Calculated properties

Q: What does TASK give for extra Ga atom at an interstitial site near the amorphous Al2O3/amorphous InGa3Zn2O8 interface (located 1.8 Å inside the amorphous InGa3Zn2O8 layer from interface 1, coordinated by 4 O at charge +3 and by 3 O + 1 Zn at charge +1) (remark: one site in one model; shallow levels aren't counted; includes a wider rearrangement of the stack; its depth differs with its charge)?
A: The thermodynamically stable charge state with EF at the valence band maximum of amorphous InGa3Zn2O8 is 3 e and the stable defect charge for the Fermi level at the bottom of the conduction band of amorphous InGa3Zn2O8 is 1 e.